- HfCp2Me2 adsorbed on bare Ru(0001), molecular adsorbate, areal density 0.99 nm⁻²: r²SCAN+rVV10 (remark: partly dissociated, with a bond stretched by over 18%) deformation energy of the surface 0.36 eV, deformation energy of the adsorbate 7.18 eV, interaction energy of the deformed adsorbate and surface -10.57 eV, nonlocal dispersion term of the adsorption energy -1.46 eV
- pyridine adsorbed on hydroxylated monoclinic ZrO2(001), with 7.5 bridging OH per nm², molecular adsorbate, areal density 0.93 nm⁻²: r²SCAN+rVV10 deformation energy of the surface 0.43 eV, deformation energy of the adsorbate 0.02 eV, interaction energy of the deformed adsorbate and surface -1.52 eV, nonlocal dispersion term of the adsorption energy -0.40 eV
- CoCp(CO)2 adsorbed on a free monolayer of WSe2, molecular adsorbate, areal density 0.66 nm⁻²: r²SCAN+rVV10 deformation energy of the surface 0.00 eV, deformation energy of the adsorbate 0.00 eV, interaction energy of the deformed adsorbate and surface -0.52 eV, nonlocal dispersion term of the adsorption energy -0.39 eV
- SiH<sub>2</sub>Cl<sub>2</sub> on AlN(10-10) with full OH coverage of the top Al atoms and full H coverage of the top N atoms (one per atom), molecular adsorbate, areal density 1.08 nm⁻²: r²SCAN+rVV10 (remark: the surface is metastable, as it has a lower form) deformation energy of the surface 1.03 eV, deformation energy of the adsorbate 2.54 eV, interaction energy of the deformed adsorbate and surface -4.19 eV, nonlocal dispersion term of the adsorption energy -0.36 eV, zero-point energy change on adsorption 0.04 eV, highest harmonic wavenumber of the adsorbate 2313 cm-1
- hexafluorobutadiene adsorbed on hydroxylated β-Ga2O3(010), with 5.8 terminal OH and 5.8 bridging OH per nm², molecular adsorbate, areal density 0.73 nm⁻²: r²SCAN+rVV10 deformation energy of the surface 0.06 eV, deformation energy of the adsorbate 0.02 eV, interaction energy of the deformed adsorbate and surface -0.76 eV, nonlocal dispersion term of the adsorption energy -0.38 eV
- SiMe2Cl2 adsorbed on Si(111), with one H on each top Si atom, molecular adsorbate, areal density 0.87 nm⁻²: r²SCAN+rVV10 deformation energy of the surface 0.00 eV, deformation energy of the adsorbate 0.00 eV, interaction energy of the deformed adsorbate and surface -0.27 eV, nonlocal dispersion term of the adsorption energy -0.22 eV
- Zr(NMe2)4 adsorbed on Ge(100)-(2×1), with one OH and one H on each dimer, and every OH on the same side of the row, molecular adsorbate, areal density 0.78 nm⁻²: r²SCAN+rVV10 (remark: at best metastable, as a reacted form is lower in r2SCAN+rVV10) deformation energy of the surface 0.16 eV, deformation energy of the adsorbate 0.49 eV, interaction energy of the deformed adsorbate and surface -1.98 eV, nonlocal dispersion term of the adsorption energy -0.67 eV
- O2 adsorbed on α-quartz SiO2(0001) with 9.7 F per nm², coverage 0.70 per nm², intact: r²SCAN+rVV10 deformation energy of the surface 0.00 eV, deformation energy of the adsorbate 0.00 eV, interaction energy of the deformed adsorbate and surface -0.13 eV, nonlocal dispersion term of the adsorption energy -0.08 eV, zero-point energy change on adsorption 0.02 eV, highest harmonic wavenumber of the adsorbate 1626 cm-1